Simulation summary

tetragonal CaPdAl6 (P4/mmm) by MACE-MPA-0 (machine-learned potential) → K0 75 GPa
orthorhombic V6Mo3AlZn2 (Immm) by r2SCAN → K0 194 GPa
orthorhombic MgScGaS4 (Imma) by PET-OMAD-S (machine-learned potential) → K0 80 GPa
Mg4TaNbN6 (C2) by PET-OMAD-S (machine-learned potential) → K0 149 GPa
cubic Ni2AlSi (Fm-3m) by HSE06 → K0 199 GPa
ZrCo3Si2 (P6/mmm) by PET-OMat-S (machine-learned potential) → K0 194 GPa
tetragonal Fr2KAsH2F4 (I4/mmm) by HSE06 → K0 26 GPa
ScBrI2 (C2/m) by PET-OMAD-S+D3(BJ) (machine-learned potential) → K0 24 GPa